Calculated properties

Calculations on a rearranged form of bare β-Si3N4(0001), after replacing 2 N by 3 O at 0.7 places per nm² (1.50 nm² cell) with HSE06//r²SCAN+rVV10 yield an E_VBM − E_vac for the upper half of the slab of -7.11 eV and a lowest empty level of the top half of the slab, measured from vacuum of -2.97 eV. With r²SCAN+rVV10, we obtain for Si(100)(2×1)-H, one H atop each dimer atom (1.18 nm² surface cell) an E_VBM − E_vac for the upper half of the slab of -5.22 eV and a lowest empty level of the top half of the slab, measured from vacuum of -3.77 eV. Calculations on fluorinated monoclinic ZrO2(001), with 7.5 bridging F per nm², after adsorbing 3.7 HF per nm² (1.07 nm² cell) with HSE06//r²SCAN+rVV10 yield an E_VBM − E_vac for the upper half of the slab of -9.27 eV and a lowest empty level of the top half of the slab, measured from vacuum of -3.53 eV. Calculations on the siloxane-bridged (0001) surface of α-quartz SiO2, initially bare, after substitution of 2 F for each of 2.8 O atoms per nm² (1.44 nm² surface cell) with r²SCAN+rVV10 (remark: a rebuilt layer, which a real surface needn't reach) yield an E_VBM − E_vac for the upper half of the slab of -9.09 eV and a lowest empty level of the top half of the slab, measured from vacuum of -1.94 eV. With HSE06//r²SCAN+rVV10, we obtain for restructured pre-fluorinated rutile TiO2(110) carrying terminal and bridge-bonded F, following adsorption of 0.9 HF molecules per nm² (1.15 nm² surface cell) (remark: sensitive to the slab's thickness) an E_VBM − E_vac for the upper half of the slab of -9.93 eV and a lowest empty level of the top half of the slab, measured from vacuum of -5.80 eV. With r²SCAN+rVV10, we obtain for Cl-covered InP(110) at a coverage of 5.4 Cl atoms/nm², starting from the clean surface (1.47 nm² surface cell) (remark: a rebuilt layer, which a real surface needn't reach; this method missed its lab check on level shifts) an E_VBM − E_vac for the upper half of the slab of -6.96 eV and a lowest empty level of the top half of the slab, measured from vacuum of -5.47 eV. With r²SCAN+rVV10, we obtain for the hydroxylated (010) face of beta-Ga2O3, bearing 5.8 terminal and 5.8 bridging OH per square nanometer, onto which 1.5 HF per square nanometer have been adsorbed (1.37 nm² surface cell) an E_VBM − E_vac for the upper half of the slab of -7.22 eV and a lowest empty level of the top half of the slab, measured from vacuum of -3.70 eV. Calculations on Cl-substituted bixbyite Y2O3(111) (initially bare, 0.5 O nm⁻² replaced, 2 Cl for each) (1.94 nm² surface cell) with r²SCAN+rVV10 yield an E_VBM − E_vac for the upper half of the slab of -6.13 eV and a lowest empty level of the top half of the slab, measured from vacuum of -2.25 eV.